Computed values

formula & symmetry & system & method & mean atomic volume [A^3/atom] \\
\hline
ordered CsAuBr₂.₅I₀.₅ & Fmm2, orthorhombic & - & DFT (PBE) & 38.7 \\
ordered ScGa₀.₅Al₀.₅O₃ & P6̄m2, hexagonal & biaxially strained by -1% in the (0001) plane & DFT-LDA & 10.3 \\
La₂ScAlO₆ & C2/m, monoclinic & - & MACE-MPA-0 (machine-learned potential) & 12.3 \\
TaNb₂VO₁₀ & Pm, monoclinic & +2% uniaxial strain parallel to [010] & DFT (PBEsol) & 13.5 \\